Task: estimate the PBEsol result for TiFe2B4 (Immm) (on the lattice of TiIr2B4) (remark: doubtful).
Answer: density of states N(E) averaged over approximately EF ± 0.2 eV 0.729 states/eV per atom

Task: estimate the r2SCAN+D3(BJ) result for beta-KrF2 (P42/mnm, #136) (at 2 GPa).
Answer: hole eff. mass (directional harmonic avg.) 1.814 m0

Task: estimate the LDA result for Ta4Ir5Bi5 (I-4).
Answer: calculated bandgap energy 0.6 eV

Q: What does r2SCAN give for Sb3Te3O (P63/m, #176)?
A: The atomic volume is 31 Å3/atom.

Q: What does SG4 give for La2AgGa intermetallic (Fm-3m, #225) (with the lattice vectors of La2AgSi)?
A: The elastic stiffness coefficient c44 is 30.99 GPa, the Poisson's ratio νH in the Hill approximation is 0.390, the longitudinal sound velocity vl (polycrystalline) is 3.360 km s⁻¹, the vt (polycrystal) is 1.427 km s⁻¹ and the Debye temperature from elastic constants is 163.6 K.

Q: What does optB88-vdW give for Ta3NbO10 (Cm) (remark: doubtful)?
A: The hole eff. mass (directional harmonic avg.) is 2.178 m0.

Task: estimate the mBJ result for AlPb2NbO6 (Amm2) (remark: doubtful).
Answer: electron band mass 1.49 m0

Q: What does r2SCAN+rVV10 give for molybdenum nickel arsenide (MoNi9As2) (P4/mmm, #123) (under biaxial strain of +3.6% in the (110) plane)?
A: The density of states N(E) averaged over approximately EF ± 0.4 eV is 1.011 states/eV per atom.

Task: estimate the HISS result for Co2Ag2Ir3 intermetallic (Cm, #8) (under biaxial strain of -0.8% in the (001) plane).
Answer: density of states N(E) averaged over approximately EF ± 0.2 eV 0.244 states/eV per atom, spin polarization P close to the Fermi level 17.98 % and maximum site-projected spin moment 2.311 μB

Q: What does r2SCAN give for PbSiTeO6 (P-6c2, #188)?
A: The hole eff. mass (directional harmonic avg.) is 0.697 m0, the G_Hill is 55.19 GPa, the isotropic Young's modulus in the Voigt–Reuss–Hill (VRH) scheme is 144.6 GPa, the elastic stiffness coefficient c11 is 277.3 GPa and the elastic stiffness coefficient c12 is 130.8 GPa.

Task: estimate the PBEsol result for SrAgIn (P-62m).
Answer: atomic volume 26 Å3/atom

Q: What does LDA give for lanthanum tantalum phosphide (LaTaP2) (R-3m, #166) (remark: doubtful: it includes the strain energy of another functional's geometry)?
A: The formation energy from the elements is -1.1 eV atom⁻¹.

Task: estimate the HSE06+D3 result for Sn2As2Se5 (P-3m1, #164).
Answer: atomic volume 24 Å3/atom

Task: estimate the LDA result for mercury indium bromide (HgInBr4) (P-1, #2).
Answer: electron band mass 0.74 m0

Task: estimate the rMS-RPBEl result for BaP3 (P21/c).
Answer: median optical transition energy 4.394 eV

Task: estimate the WC result for manganese carbide (Mn2C) (Pnnm, #58) (+1.6% uniaxial deformation along [010]).
Answer: density of states N(E) averaged over approximately EF ± 0.2 eV 1.240 states/eV per atom, spin polarization P close to the Fermi level 41.15 %, maximum site-projected spin moment 1.500 μB, magnetocrystalline anisotropy per atom (positive favours an easy axis over an easy plane) -0.101 meV per atom, MAE per unit volume (positive for easy-axis anisotropy) -1.716 MJ/m³ and orbital moment m_orb of the most strongly magnetic element 0.014 μB

Task: estimate the LDA result for zirconium molybdenum tungsten oxide (Zr2Mo3WO16) (P1, #1) (under biaxial strain of +1% in the (001) plane).
Answer: calculated minimum vertical band gap 2.911 eV

Q: What does r2SCAN give for La2PtNi3 (R-3m) (on the lattice of Ca2PtNi3)?
A: The bulk modulus is 174 GPa.

Task: estimate the Hartree-Fock result for La2YBiO4Te2 (Amm2, #38) (-1% uniaxial deformation along [010]).
Answer: calculated minimum vertical band gap 7.386 eV

Task: estimate the PBEsol+SOC result for LaMnNP (P4/nmm, #129).
Answer: density of states N(E) averaged over approximately EF ± 0.2 eV 0.479 states/eV per atom, maximum site-projected spin moment 1.442 μB and maximum absolute site-resolved orbital moment m_orb 0.013 μB

Task: estimate the HSE06 result for rock-salt ZnO (Fm-3m) (-1% uniaxial strain along [111]) (remark: doubtful).
Answer: hole eff. mass (directional harmonic avg.) 0.740 m0
In experiments on unstrained ZnO (wurtzite, P63mc), the hole mass is 0.59 m_e.

Task: estimate the rVV10 result for GaSF (P3m1, #156) (at 0.5 GPa).
Answer: electron band mass 0.26 m0

Q: What does vdW-DF2 give for L12 PdCu3 (Pm-3m, #221) (-3% uniaxial deformation along [111])?
A: The density of states N(E) averaged over approximately EF ± 0.2 eV is 0.349 states/eV per atom, the mean Fermi speed is 7.223 10⁵ m/s, the strain energy per atom is 5.186 meV per atom and the σ (uniaxial, tension positive) is -3.858 GPa.

Q: What does r2SCAN give for SbAl2NAs2 (Imm2, #44)?
A: The atomic volume is 20 Å3/atom.